| compound | case | functional | remark | result |
|---|---|---|---|---|
| a-InGaZnO4 (cooling rate 3 K/ps) | 24 Ga atoms, defect-free, melt-quenched sample 4 | r²SCAN | such values missed their lab check; a learned potential made the glass | average absolute nuclear quadrupole coupling constant C_Q of ⁷¹Ga across all sites 16.2 MHz; average magnitude of C_Q(⁷¹Ga) for the 17 Ga atoms bonded to 4 O 16.9 MHz; average magnitude of C_Q(⁷¹Ga) for the 7 Ga atoms bonded to 5 O 14.4 MHz |
| amorphous oxide with a metal composition of In:Ga:Zn = 4:2:3 | 16 Ga atoms, defect-free, melt-quenched sample 2 | HSE06 on r2SCAN geometries | such values missed their lab check; a learned potential made the glass | average absolute nuclear quadrupole coupling constant C_Q of ⁷¹Ga across all sites 15.9 MHz; average magnitude of C_Q(⁷¹Ga) for the 12 Ga atoms bonded to 4 O 15.4 MHz; average magnitude of C_Q(⁷¹Ga) for the 4 Ga atoms bonded to 5 O 17.5 MHz |
| amorphous oxide with a metal composition of In:Ga:Zn = 10:1:1 | 6 Ga atoms, defect-free, melt-quenched sample 3 | LAK on r2SCAN geometries | such values missed their lab check; a learned potential made the glass | average absolute nuclear quadrupole coupling constant C_Q of ⁷¹Ga across all sites 11.9 MHz; average magnitude of C_Q(⁷¹Ga) for the 3 Ga atoms bonded to 5 O 11.0 MHz |